Computed values

r²SCAN gives the (100) surface of CoPt3Ni2 in C2/m (12.9 Å film) a work function of 5.0 eV.

HSE06 gives a (001)-oriented film of Y₅GeTe₄ (ca. 9 Å thick, outermost yttrium exchanged for lutetium) a density of states within about 0.2 eV of the Fermi level of 0.356 states/eV per atom.

PET-MAD-S 1.6 (machine-learned potential) predicts that Na_Zr in Zr₂V₃Cr in R-3m, rhombohedral (1 out of 8) has a substitution energy of 3.6 eV.

rev-vdW-DF2 gives a (111)-oriented film of Nb (niobium metal) (thickness: approx. 11 Å) a work function of 4.5 eV.